Ba3IrIn3 (C2/m), 193Ir Mössbauer resonance by r²SCAN -> Ir isomer shift δ (vs. Ir metal) 0.80 mm/s